DFT results

Calculations on amorphous Hf0.8Y0.2O1.16N0.5 on monolayer WS2 with r²SCAN with hybrid band edges (remark: a learned potential made the glass; this method failed its lab check) yield a band offset CBM(Hf₀.₈Y₀.₂O₁.₁₆N₀.₅) − CBM(WS₂) of 2.00 eV and a band offset VBM(WS₂) − VBM(Hf₀.₈Y₀.₂O₁.₁₆N₀.₅) of 0.179 eV.
Experiment gives La on Si a Schottky barrier for electrons of 0.4 eV (n-type) and a Schottky barrier for holes of 0.7 eV (p-type). With r²SCAN+rVV10 with HSE06 band edges, we obtain for P63/mmc La(0001) on Fd-3m Si(111) (remark: this method failed a lab check: a barrier's change between two metals on one substrate) a Schottky barrier height for electrons of 0.39 eV and a Schottky barrier height for holes of 0.73 eV.
Calculations on yttrium diboride/6H-SiC(0001̄) with r²SCAN with HSE06 band edges (remark: this method failed its lab check) yield a Schottky barrier height for electrons of 1.92 eV and a Schottky barrier height for holes of 0.99 eV.
Calculations on amorphous Dy0.8Si0.2O1.6 on GaN with r²SCAN with hybrid band edges (remark: a learned potential made the glass; this method failed a lab check: barrier for electrons; 4f levels left out) yield a band offset CBM(Dy₀.₈Si₀.₂O₁.₆) − CBM(GaN) of 2.078 eV.